First-principles data

Bi5O2S5 in C2/m, monoclinic | r2SCAN | Bader partial charge averaged over Bi sites: 1.44 e | Bader partial charge averaged over O sites: -1.22 e | Bader partial charge averaged over S sites: -0.95 e
AgZn(SeO4)2 in C2/m, monoclinic | r²SCAN shifted to the HSE06 gap | n (λ = 589 nm, E at 19° to c): 2.22 | refractive index n at 14° from [010] (λ = 589 nm): 2.43 | principal refractive index at 589 nm (24° from a): 2.69
Mg-Ni-Cu compound Mg2NiCu3 in R-3m, rhombohedral | r2SCAN | 11 component of the elastic stiffness tensor in Voigt notation: 189 GPa | 12 component of the elastic stiffness tensor in Voigt notation: 77.2 GPa | 13 component of the elastic stiffness tensor in Voigt notation: 71.0 GPa | 33 component of the elastic stiffness tensor in Voigt notation: 194 GPa | 44 component of the elastic stiffness tensor in Voigt notation: 46.8 GPa | 14 component of the elastic stiffness tensor in Voigt notation: 10.1 GPa
Mn21Ga2C6 in C2 | r2SCAN | avg. Bader vol. (Mn): 10.9 Å^3 | avg. Bader vol. (Ga): 15.4 Å^3 | avg. Bader vol. (C): 10.3 Å^3